Calculated properties

formula, system, theory, remark, quadrupole coupling C_Q of ¹⁷O [MHz]
non-crystalline InGaZnO4, "O atom (bonded to 2 In, 1 Ga and 1 Zn; 2.89 Å from the defect) at an O vacancy holding one H (charge +1; as H on metal; the missing O was bonded to 3 In; nearest metals In at 2.0 Å, In at 2.1 Å, In at 2.3 Å, Zn at 3.1 Å and In at 3.1 Å)", LAK on r2SCAN geometries, such values missed their lab check; a learned potential made the glass, 1.98